Computed values

An O atom (in CH3O; bonded to C, and to 3 La of the surface; accepting an H bond from O) of reacted MeOH (split into CH3O (on La) and H (on La and O)) on pristine (0001) facet of hexagonal-phase La2O3 (adsorbate coverage of 0.83 per nm²) was studied in r2SCAN ΔSCF on r2SCAN+rVV10 geometries (remark: its lab check passed, but had no case like this; the substrate's O line converged slowly; other products may be lower), where its O 1s initial-state shift vs. the substrate line equals 0.77 eV. An O atom (in C9H17HfN2O3; bonded to H and O, and to Hf of the surface; donating an H bond to O) of the adsorbed product of the step O-Hf(C5H5)(NMe2)2* + O3 → O-Hf(C5H5)(NMe2)(NMeCH2-OOOH)* (earlier: HfCp(NMe2)3 binds at O-H and loses NMe2 as HNMe2) on hydroxylated monoclinic HfO2(-111), with 2.3 terminal OH and 2.3 bridging OH per nm² (coverage 0.76 per nm²) was studied in r2SCAN ΔSCF on r2SCAN+rVV10 geometries (remark: its lab check passed, but had no case like this; the product may have lower forms), where its O 1s initial-state shift vs. the substrate line equals 2.28 eV. An O atom (bonded to 1 Al at 1.84 Å and 2 Hf at 2.08 to 2.12 Å; 2.8 Å from the defect's centre; 1.7 Å into the amorphous HfO2 from the interface) at an O vacancy (charge +1; spin moment 1 μB; 3.1 Å into the amorphous HfO2 from the interface) in a stack of amorphous HfO2 on amorphous Al2O3 was studied in PBEsol ΔSCF on HSE06 geometries (remark: atoms' shifts narrowly missed their lab check; one small model of the interface), where its initial-state part of the defect-induced O 1s BE shift (same atom, with vs. without the defect) equals 0.36 eV and its final-state contribution to the O 1s core-level shift relative to the same atom without the defect equals -0.12 eV. Within r2SCAN ΔSCF on r2SCAN+rVV10 geometries, an O atom (bonded to O and 3 Mg of the surface) of reacted atomic O (turned into HO2 (with OH from the slab, on Mg)) on (111) facet of MgO, hydroxylated to 13.1 bridging OH per nm² (adsorbate coverage of 1.09 per nm²) (remark: other products may be lower) is found to have an O 1s initial-state shift vs. the substrate line of 2.19 eV.